DFT results

## bare Cu(111) surface, surface Cu atom (bonded to H and 9 Cu, and to Al of the adsorbate; 0.1 Å above the adsorbate-free surface's top heavy atom; one of 2 alike) beside reacted AlH3(NEtMe2) (split into C4H13AlN (on Cu) and H (on Cu)), surface coverage 1.14 nm⁻²
r2SCAN on r2SCAN+rVV10 geometries results
remark: other products may be lower
ground-state QTAIM charge of Cu: -0.32 e
atoms-in-molecules (AIM) charge on Cu with the core vacancy present and its charge counted: 0.20 e

## otherwise clean 2×1-reconstructed Si(001) under an in-plane strain of +1.5%, reaction H* + H* → H2(g) (recombinative desorption) at neighbouring atoms of two dimers in one row (Si-H and Si-H), 2.44 nm² simulation cell
HSE06-D3(BJ)//r2SCAN+rVV10 results
remark: r2SCAN+rVV10 missed its lab check on barriers; a bare dimer is flat rather than buckled in some state; on this stretched face a flat dimer may be lower
E_act: 2.24 eV
E_a,rev (from adsorbed products): 0.18 eV

## otherwise H-terminated Si0.5Ge0.5(001)-(2×1), coherently strained to Si (−2.0% strain), reaction SiH2Cl2(g) → SiH2Cl* + Cl* (dissociative adsorption) at the two atoms of one dimer (bare Si and bare Si), 2.36 nm² simulation cell
transition-state theory on r2SCAN+rVV10 results
remark: this method missed its lab check on barriers; one random arrangement of the alloy
log10 k (s⁻¹) for barrier crossing from the adsorbed state, 800 °C: 11.4
log10 k (s⁻¹) for barrier crossing from the adsorbed state, 1000 °C: 11.5

## wurtzite Al0.75Sc0.25N with 12.5% Mg on the cation sublattice compensated by V_N on 4.17% of N sites, 0 GPa, one Al30Sc12Mg6N46 quasirandom supercell, spatially uniform +P to −P switching through P6_3/mmc
r2SCAN+rVV10 results
remark: this method missed its lab check; real films switch at far lower fields
ideal coercive field from the steepest point of the switching energy profile, forward: 12.8 MV/cm
intrinsic coercive field from the maximum slope of the switching path, backward: 5.1 MV/cm

## the gas-phase dissociation ZrF4(PH3)⁺ (in loosely held pieces) → ZrF4⁺ + PH3
ωB97M-V//ωB97X-D3(BJ) results
remark: not checked against measurements
E_diss at 0 K: 4.44 eV

## isolated neutral Cr–Tc atom pair, most stable electronic state found, E = 0 for the dissociated atoms
scalar-relativistic r2SCAN results
remark: not checked against measurements; r2SCAN's free Tc atom has a configuration that isn't the lowest in CCSD(T)
energy relative to the separated atoms at R = 1.5 Å: 2.475 eV
energy relative to the separated atoms at R = 1.6 Å: 0.108 eV
energy relative to the separated atoms at R = 1.8 Å: -1.462 eV

## amorphous In-Ga oxide (In:Ga = 2:1), H atom (neighbours Ga at 1.81 Å (which has 5 O), In at 1.83 Å (4 O); nearest O at 2.46 and 2.52 Å) at interstitial H (charge -1; as H on metal; nearest metals Ga at 1.8 Å, In at 1.8 Å, In at 2.9 Å, Ga at 3.0 Å and Ga at 3.3 Å)
HSE06 on r2SCAN geometries results
remark: such values missed their lab check, which had only other elements; a learned potential made the glass; usually not the lowest form at this charge
²H C_Q: 0.070 MHz
asymmetry parameter of the nuclear quadrupole interaction: 0.17

## surface reaction cyclo[CH2CH2CH2CH2CH]* → cyclo[CH2CH2CH2CHCH]* + H* over the Al-terminated (100) plane of RuAl
rev-vdW-DF2 results
remark: not checked against measurements
surface reaction energy ΔE, each adsorbate in its own cell: 0.30 eV

## cluster of 4 Cu atoms on TiN(111) where the next N layer is replaced in full by F, minimum-energy piled-up or vertical arrangement
r2SCAN+rVV10 results
remark: an idealized termination
shortest Cu-Cu bond length in the cluster: 2.23 angstrom
distance to the nearest surface F atom: 2.04 angstrom
net Bader charge of the cluster: 0.18 e
sum of the Hirshfeld spin moments of the cluster atoms: 0.0 μB
binding energy of the cluster to the surface, relative to the free cluster in the same frozen geometry (positive if bound): 0.76 eV

## SiO2/4H-SiC stack with (0001) and (000-1) interfaces, Si atom (bonded to 2 O at 1.64 Å and 2 C at 1.88 to 1.91 Å; bonded to the added C; 1.2 Å into the amorphous SiO2 from the interface at the C face (000-1) of 4H-SiC) at interstitial C (charge 0; 2.2 Å into the amorphous SiO2 from the interface at the C face (000-1) of 4H-SiC) in a stack
HSE06 ΔSCF results
remark: atoms' shifts narrowly missed their lab check; one small model of the interface; atoms move off their sites; the frozen core made Si's shifts 12% too large in test molecules; includes this model's interface dipole
Si 2p core-level shift relative to the mean binding energy inside defect-free 4H-SiC: 1.19 eV

## Ta3B4 (Immm), r2SCAN structure, axes a < b < c
DFT-PBEsol results
ballistic conductance per unit area across the (111) plane: 0.731 ×10¹⁵ S/m²

## gas-phase ligand exchange SiH3N(CH3)2 + Al(N(CH3)2)3 → SiH2(N(CH3)2)2 + AlH(N(CH3)2)2
ωB97M-V//ωB97X-D3(BJ) results
κ_Eckart (highest TS, 100 °C): 1
κ_Eckart (highest TS, 200 °C): 1
κ_Eckart (highest TS, 300 °C): 1
κ_Eckart (highest TS, 400 °C): 1

## amorphous InGaZnO4, Ga atom (bonded to 4 O; 3.02 Å from the defect) at interstitial H (charge +1; as a hydroxyl; nearest metals In at 2.6 Å, Ga at 2.7 Å, Zn at 2.7 Å, Zn at 2.8 Å and Ga at 3.0 Å)
DFT-r2SCAN results
remark: not checked against measurements; a learned potential made the glass; without the cell's charged background, about 0.2 eV higher per unit of positive charge; with the core hole its sign may differ
initial-state contribution to the Ga 1s binding energy shift from the average over Ga atoms in the defect-free film: 0.00 eV
initial-state gallium 1s core-electron binding energy minus that of the same atom without the defect: -0.04 eV

## Al(CH3)3 on the (110) surface of molybdenum precovered with 7.1 CH3 species per nm², periodic surface cell of 1.12 square nanometres
RPBE//rev-vdW-DF2 results
remark: the same calculation in rev-vdW-DF2 missed its lab check on clean surfaces
adsorption energy E_ads (negative = bound): 0.26 eV

## a-TiO2 with a surface OH coverage of 4.1 per nm², HfCl4 adsorbed on a full inhibitor layer of (dimethylamino)trimethylsilane (bound by SiMe3(NMe2) + H* → SiC3H9* + C2H7N; 3.4 per nm²), 1.46 nm² periodic slab model
transition-state theory on r2SCAN+rVV10 results
remark: not checked against measurements; it binds more strongly between the inhibitors; one patch of a glass that a learned potential made; rates may be too high at low temperature; with estimated vibrations
150 °C rate constant for desorption as the intact molecule, as log10(k/s⁻¹): 12.6

## polar orthorhombic (Pca21) ZrO2 with Lu on 6.25% of the cation sites and compensating vacancies on 1.56% of the O sites, Zr30Lu2O63 SQS (one configuration), (001) film, in-plane strain 0% biaxial, single domain, long axis labelled 1, polarization axis labelled 3 with its sense taken from the fluorite parent
r2SCAN+rVV10 results
remark: not checked against measurements
second-order elastic constant C11: 362 GPa
second-order elastic constant C22: 377 GPa
second-order elastic constant C33: 373 GPa
second-order elastic constant C23: 127 GPa
second-order elastic constant C13: 113 GPa
second-order elastic constant C12: 147 GPa

## amorphous indium gallium zinc oxide with an atomic ratio of In:Ga:Zn = 5:1:6, O atom (bonded to 4 Zn; 3.19 Å from the defect) at an O vacancy (charge 0; the missing O was bonded to 1 In, 1 Ga and 1 Zn; nearest metals Ga at 1.5 Å, Zn at 1.7 Å, In at 2.4 Å, Zn at 3.2 Å and In at 3.7 Å)
LAK on r2SCAN geometries results
remark: such values missed their lab check; a learned potential made the glass; the sign means little, as η is near 1
¹⁷O QCC (C_Q): -2.43 MHz

## isolated neutral Ne–Pb atom pair, unrestricted formalism, lowest electronic state obtained
scalar-relativistic r2SCAN results
net unpaired electron count at an internuclear distance of 0.25 Å: 2
net unpaired electron count at an internuclear distance of 0.3 Å: 0.00
net unpaired electron count at an internuclear distance of 0.35 Å: 2
net unpaired electron count at an internuclear distance of 0.4 Å: 2
net unpaired electron count at an internuclear distance of 0.45 Å: 2
net unpaired electron count at an internuclear distance of 0.5 Å: 2

## the gas-phase dissociation ZrCl4(NCMe)⁺ → ZrCl3(NCMe)⁺ + Cl, NCMe: acetonitrile
ωB97M-V//ωB97X-D3(BJ) results
remark: not checked against measurements
E_diss at 0 K: 0.91 eV

## IrH(PF3)3 adsorbed on Ir(111) precovered with 5.6 CO per nm², 1.61 nm² cell
rev-vdW-DF2 results
minimum Ir(ads)-Ir(surf) bond distance: 2.63 angstrom
d_min(P–Ir), adsorbate P to surface Ir: 2.45 angstrom
d_min(H–Ir), adsorbate H to surface Ir: 1.73 angstrom
longest Ir-P bond length in the adsorbate: 2.35 angstrom
longest F-P bond length in the adsorbate: 1.64 angstrom
r(Ir–H) within the adsorbate: 1.95 angstrom

## surface reaction cyclo[C(CH2CH3)(O)CCCHCH](ads) → cyclo[C(CH2CH3)(O)CCCCH](ads) + H(ads) on Ru(10-15)
rev-vdW-DF2 results
transition-state C–H bond length for the bond being broken: 1.69 angstrom
TS imaginary mode frequency with a frozen slab (absolute value): 886 cm-1
q_Bader(ads) at the TS: -1.55 e
ZPE correction to the forward barrier: -0.18 eV

## α-Al2O3 (R-3c, no. 167), Rh_i, total magnetic moment 2 μB for q = +1 and 1 μB for q = 0
DFT-HSE06 results
(0/+) charge transition level above the VBM: 5.61 eV
(0/+) charge transition level below the CBM: 2.51 eV

## [Hf(C4H3O6)(OH)3(H2O)]²⁻ dissolved in water, distorted octahedral, singlet, ligand bound by 1 alcohol O and 1 carboxyl O, protonated at alcohol O; ligand, in any protonation state: L-tartrate
B3LYP-D4/C-PCM with no outer waters results
highest ν_harm: 3842 cm-1

## O_i defect in amorphous Ga-Zn oxide, cation ratio Ga:Zn = 2:1, at a site where it rests at charge 0 as a peroxide ion, with O bonded to Ga at 1.92 Å, Zn at 1.96 Å, and O bonded to Ga at 1.87 Å
HISS results
remark: a learned potential made the glass; not checked against measurements, and a related check on crystals missed; a single hole may be bound too weakly; one site in one model; a lower form of another sort isn't counted
effective Hubbard correlation energy U of the defect: -0.75 eV

## amorphous indium gallium zinc oxide with an atomic ratio of In:Ga:Zn = 1:1:2, Zn atom (bonded to 4 O; to 5 O without the defect; 2.41 Å from the defect) at an O vacancy holding two H (charge +2; as one H on metal and a hydroxyl; the missing O was bonded to 1 In and 3 Zn; nearest metals Zn at 2.0 Å, Zn at 2.0 Å, In at 2.1 Å, Zn at 2.4 Å and Zn at 3.6 Å)
DFT-r2SCAN results
remark: not checked against measurements; a learned potential made the glass; without the cell's charged background, about 0.2 eV higher per unit of positive charge; with the core hole its sign may differ
initial-state contribution to the Zn 1s binding energy shift from the average over Zn atoms in the defect-free film: 0.65 eV
initial-state zinc 1s core-electron binding energy minus that of the same atom without the defect: 0.58 eV

## ZrCl4 adsorbed on fluorinated monoclinic HfO2(001), with 7.6 bridging F per nm², coverage 0.95 per nm², intact
RPBE-D3//r2SCAN+rVV10 results
remark: not checked against measurements; one of several forms of this termination; the surface is metastable, as it has a lower form
adsorption energy (negative if bound): -1.71 eV

## (100) 180° DW in the tetragonal phase of PbTiO3, -1% in-plane biaxial strain, polar axis out of plane
DFT-PBEsol results
remark: the same calculation in r2SCAN+rVV10 missed its lab check
wall thickness 2ξ for a tanh profile: 2.2 angstrom

## the reaction MoOBr* → MoO* + Br* on Si-terminated hexagonal MoSi2(10-11)
RPBE//rev-vdW-DF2 results
remark: the surface itself rearranges
intrinsic activation energy of the surface step, from the adsorbed reactant: 0.78 eV

## SiGe (F-43m) with Ga on 0.926% of the Ge sites (2.2×10²⁰ cm⁻³), ordered alloy, periodic array of neutral dopants, at the undoped r2SCAN lattice, no spin-orbit coupling
DFT-r2SCAN results
remark: not checked against measurements
free-hole density normalized to the dopant density (p/N_dop): 1

## BLuPt2 (P6_222, no. 180), relaxed using the r2SCAN functional
LAK results
resistivity–mean free path product for transport along a, constant-λ approximation: 64.2 ×10⁻¹⁶ Ω m²
c-axis ρ₀λ figure of merit in the constant-mean-free-path approximation: 53.0 ×10⁻¹⁶ Ω m²
resistivity × mean free path (constant MFP, based on direction-averaged conductivity): 60.0 ×10⁻¹⁶ Ω m²

## Al(111) with a terrace H coverage of 0.9 nm⁻², etch step *AlH + *H → AlH2(g) (the Al is an adatom, and takes H from the terrace), in-plane supercell area: 1.10 nm2
r2SCAN+rVV10 results
remark: not checked against measurements; the initial surface has a lower form; the open-shell product is less sure
ΔE to the separated products: 1.85 eV

## gaseous BMe3(NH3)
PBE0-D3(BJ) results
electric dipole moment: 4.52 D
E_HOMO: -7.39 eV
theoretical HOMO–LUMO gap: 6.64 eV
ZPE: 406.2 kJ/mol
standard molar entropy at 298 K: 341 J/(mol K)
harmonic wavenumber of the most intense infrared absorption: 3055 cm-1